compound; symmetry; theory; ΔE(VB1–VB2) [eV]
C₁₀H₈Cl₂N₂O₂; Cc, no. 9; r2SCAN+rVV10; 0.00